Simulation summary

compound & symmetry & system & functional & remark & result & experiment \\
\hline
2H-SiC & - & under biaxial strain of +1.5% in the (0001) plane & PBE & - & theoretical smallest direct gap 3.728 eV & unstrained SiC (cubic, F-43m): smallest direct gap 6.0 eV (300 K) \\
Al$_4$PAs$_3$ & Cm, No. 8 & Cm configuration, 46% heteroatomic pairs & PBE & - & theoretical band gap 1.38 eV & - \\
TaNbN2 & Imm2 & - & PBEsol & - & mean electron mass 0.45 m_e & - \\
InBiSb$_4$Se$_6$Te$_3$ & - & sheet, in-plane strain: +2.4%, biaxial & PBE & doubtful & ionization energy 5.28 eV & - \\